amorphous Al2O3 between TiN(001) electrodes with 5.2 more O per nm², O atom (bonded to 1 H at 1.00 Å and 3 Al at 1.91 to 2.09 Å; bonded to the added H; 3.5 Å into the amorphous Al2O3 from the electrode's outer plane) at interstitial H (2.5 Å into the amorphous Al2O3 from the electrode's outer plane) in a stack | PBEsol ΔSCF on r2SCAN geometries (remark: atoms' shifts narrowly missed their lab check; one small model of the interface; the stack has a lower, rebuilt form) | O 1s core-level shift relative to the same atom in the defect-free structure: 2.13 eV | O 1s chemical shift due to initial-state effects, relative to the same atom in the defect-free system: 1.94 eV | final-state relaxation contribution to the O 1s BE shift vs. the same atom with no defect: 0.19 eV
Ar–I pair (neutral atoms, isolated), lowest-energy state found, with respect to the isolated atoms | scalar-relativistic Hartree-Fock (remark: not checked against measurements) | interatomic potential energy U(r) at r = 0.25 Å: 9884.6 eV | interatomic potential energy U(r) at r = 0.3 Å: 6538.8 eV | interatomic potential energy U(r) at r = 0.35 Å: 4415.7 eV | interatomic potential energy U(r) at r = 0.4 Å: 3108.8 eV | interatomic potential energy U(r) at r = 0.45 Å: 2269.5 eV | interatomic potential energy U(r) at r = 0.5 Å: 1709.3 eV
clean Ru(0001) surface, C atom (in C2H6Pt; bonded to 3 H and Pt; one of 2 alike) of reacted Pt(MeCp)Me3 (split into C2H6Pt (on Ru), C6H7 (on Ru) and CH3 (on Ru)), adsorbed at an areal density of 0.99/nm² | r2SCAN ΔSCF on r2SCAN+rVV10 geometries (remark: its lab check passed, but had no case like this; other products may be lower) | C 1s core-level binding energy (CLBE, Fermi-level reference, aligned to one measured peak): 283.32 eV
amorphous InGaZnO_x (In/Ga/Zn molar ratio 2/1/3), Ga atom (with a share of the trapped electrons; neighbours O at 1.85, 1.93 and 1.98 Å; nearest metal Ga at 2.41 Å; 4.66 Å from the defect) at interstitial H (charge -1; as a hydroxyl; nearest metals Ga at 2.4 Å, Zn at 2.5 Å, Zn at 2.5 Å, In at 2.5 Å and Zn at 2.6 Å) | HSE06 ΔSCF on r2SCAN geometries (remark: not checked against measurements; a learned potential made the glass; it may ionize in a larger cell; metals trap two of the electrons, and in HSE06 such forms are almost never as stable as charge +1; includes a lasting rearrangement of the glass; without the cell's charged background, about 0.2 eV higher per unit of positive charge) | ΔEB(Ga 2p) with respect to the pristine-film Ga average: -0.82 eV